First-principles data

Within DFT-r2SCAN, Sc4SbAsTe2 (No. 10) is found to have an interband imaginary permittivity ε″ at 0.5 eV of 6.0, an interband imaginary permittivity ε″ at 0.75 eV of 7.2, an interband imaginary permittivity ε″ at 1 eV of 8.0, an interband imaginary permittivity ε″ at 1.25 eV of 7.8, an interband imaginary permittivity ε″ at 1.5 eV of 8.6 and an interband imaginary permittivity ε″ at 2 eV of 8.4.
Ag5Au6 (No. 12) was studied in DFT-r2SCAN, where its interband imaginary permittivity ε″ at 3 eV equals 6.5 and its interband imaginary permittivity ε″ at 5 eV equals 4.1.
LaBi3Mn4O12 (No. 6) was studied in r²SCAN+U shifted to the HSE06 gap, where its calculated absorption threshold measured from the band-gap energy equals 0.58 eV, its energy at which direct absorption first reaches 10 per micrometre equals 2.64 eV, its optical absorption coefficient for vertical transitions at a wavelength of 589 nm equals 0.67 per μm and its limiting efficiency of a 0.5-micrometre-thick solar cell based on the direct absorption spectrum equals 17.6 %.
Within DFT-r2SCAN, Hf3PtCu2 (No. 164) is found to have an interband imaginary permittivity ε″ at 0.5 eV of 81, an interband imaginary permittivity ε″ at 0.75 eV of 47, an interband imaginary permittivity ε″ at 1 eV of 45, an interband imaginary permittivity ε″ at 1.25 eV of 34, an interband imaginary permittivity ε″ at 1.5 eV of 23 and an interband imaginary permittivity ε″ at 2 eV of 13.
Within r²SCAN+rVV10, AuIr2Te4 (No. 227) is found to have an interband imaginary permittivity ε″ at 0.5 eV of 8.8, an interband imaginary permittivity ε″ at 0.75 eV of 14, an interband imaginary permittivity ε″ at 1 eV of 20, an interband imaginary permittivity ε″ at 1.25 eV of 13, an interband imaginary permittivity ε″ at 1.5 eV of 8.7 and an interband imaginary permittivity ε″ at 2 eV of 16.
Within DFT-r2SCAN, MoSi2-type Ti2Pd (No. 139) (remark: metallic, and in good metals electrons carry most of the heat) is found to have a κ_e (Wiedemann–Franz, 300 K) of 47 W/mK, a ratio of bulk to shear moduli (K/G) of 2.33, a longitudinal sound velocity v_L of 5.84 km s⁻¹, a shear wave velocity of 3.05 km s⁻¹, an average speed of sound of 3.41 km s⁻¹, a Debye characteristic temperature of 404 K and a minimum lattice thermal conductivity κ_min of 1.0 W/mK.
Ni7Si2Sb (No. 139) was studied in DFT-r2SCAN, where its E_f equals -0.30 eV atom⁻¹.
Within DFT-r2SCAN, FrAcSe2 (No. 166) is found to have a band gap E_g neglecting spin-orbit coupling (r2SCAN) of 2.75 eV.
columbite-type SnO2 was studied in r²SCAN shifted to the HSE06 gap, where its energy at which direct absorption first reaches 1 per micrometre equals 3.28 eV, its calculated absorption threshold measured from the band-gap energy equals 0.14 eV, its energy at which direct absorption first reaches 10 per micrometre equals 5.01 eV, its optical absorption coefficient for vertical transitions at a wavelength of 589 nm equals 0.00 per μm and its limiting efficiency of a 0.5-micrometre-thick solar cell based on the direct absorption spectrum equals 2.3 %.
Within DFT-r2SCAN, AgCrZrSe4 (No. 74) is found to have a single-crystal elastic constant C44 of 24.1 GPa, a single-crystal elastic constant C55 of 27.9 GPa and a single-crystal elastic constant C66 of 13.0 GPa.
Within r²SCAN+rVV10, Rb2KPuCl6 (P21/c) is found to have a separation of the two highest valence bands in the VBM spin channel of 0.00 eV and a magnitude of the VBM offset between spin channels of 2.70 eV.
Within r²SCAN+rVV10, HgCdTeS (No. 160) is found to have a DOS(E_F) of 0.006 per eV per atom.